Simulation summary

Compound; System; Functional; Remark; Initial-state Ga 1s core-level binding energy shift relative to the Ga average in the defect-free film [eV]; Initial-state contribution to the Ga 1s binding energy shift, referenced to the same atom with no defect present [eV]
InGaZnO₄ in a low-density amorphous state at 5.24 g/cm³; "Ga atom (bonded to 4 O and 1 H; to 4 O without the defect; 1.85 Å from the defect) at an O vacancy holding two H (charge +2; as one H on metal and a hydroxyl; the missing O was bonded to 2 Ga and 1 Zn; nearest metals Ga at 1.9 Å, Ga at 1.9 Å, Zn at 2.6 Å, In at 3.6 Å and Ga at 3.8 Å)"; DFT (r2SCAN); "not checked against measurements; a learned potential made the glass; without the cell's charged background, about 0.2 eV higher per unit of positive charge; with the core hole its sign may differ"; 0.55; 0.25